Simulation summary

Compound; Space group; Case; Functional; Remark; m_e* [m0]
Cd₄Zn₂SeTe₅; Pmm2; +2.4% biaxial strain in (010), no Poisson relaxation; DFT-LDA; -; 0.04
ordered Mg₀.₄Zn₀.₆O; Imm2; +0.5% biaxial strain parallel to (001); DFT (r2SCAN); -; 0.28
Sn₂AgIrHf₂; R3m; -; DFT-LDA; -; 0.44
Ga₂ScBP₄; Pm; at a pressure of 4 GPa; DFT-LDA; -; 0.48
In₂GeSiO₇; Cm; -; DFT (PBE); -; 0.27
Al₂InN₃; Immm; -; PBE+D3(BJ); doubtful; 0.34
ordered SnS₀.₅Se₀.₅; Amm2; at the lattice parameters of Pb₂SSe; revPBE; -; 0.15
ordered RuGe₀.₂₅Si₀.₇₅; R3; -; DFT (r2SCAN); doubtful: the gap is so narrow that the bands may be inverted; 1.16
SnSSe; -; sheet; DFT (PBEsol); -; 0.34
MnCuRbS₂; I4̄m2; -; vdW-DF-cx; -; 0.92
ZrHfSn₂O₆; P4/mmm; -; LAK; doubtful; 0.29
Al4PAs3; Pmm2; -; DFT (PBEsol); -; 0.30
CsCNS; Pnma; -; DFT (r2SCAN); -; 0.87
Rb2LiVS4; Fddd; on the lattice of Cs2LiVS4; DFT (PBEsol); -; 1.79
Na2MgC2O6; R-3; at 2.5 GPa; DFT (PBE); doubtful; 1.21
hexagonal La₂O₃; P3̄m1; [0001] axis strained uniaxially by -2%; PBE+D3(BJ); -; 1.41